First-principles data

Crystal; Space group; Theory; Result
Rb₂NaAgBr₄; Imma, No. 74; r2SCAN+rVV10; formation enthalpy -1.51 eV per atom
C₃H₉ClN₄O₇; P1̄, No. 2; r2SCAN+rVV10 shifted to the HSE06 gap; "photon energy hν at the 1 per micron onset of direct absorption 3.90 eV; theoretical offset of the absorption onset above the band gap 0.04 eV; photon energy hν at the 10 per micron onset of direct absorption 5.14 eV; α at 589 nm (direct transitions only) 0.00 per μm; ideal solar cell efficiency η (thickness L = 0.5 μm, direct absorption) 0.1 %"